DFT (PBEsol) predicts that Al2GaNP2 [Imm2, No. 44] (at 1.5 GPa) has a lowest optical phonon at the zone centre (negative if imaginary) of 128.9 cm⁻¹, a mean lattice thermal conductivity at 300 K of 26.44 W/(m K) and a mean lattice thermal conductivity at 300 K with a single isotope of each element of 26.92 W/(m K).